First-principles data

* Sb₂SiS₅ (P1, triclinic): r2SCAN+rVV10 density 3.55 g/cm³, energy above competing phases 23 meV/atom, cohesive energy 3.68 eV/atom
* rubidium chromium osmium oxide RbCr₂OsO₆ (P6₃22, hexagonal): r2SCAN+U (remark: the magnetic order is undecided) largest atomic moment 2.43 μB, magnetisation 0.00 T, lead of parallel spins over the best other order -48 meV per magnetic atom
* barium nickel chloride BaNi₂Cl₆ (P1̄, triclinic): r2SCAN+U (remark: the magnetic order is undecided) magnetic moment 0.33 μB/atom
* indium tantalum nitride InTa₃N₆ (P3̄1m, trigonal): DFT (r2SCAN) volume 13.5 Å³/atom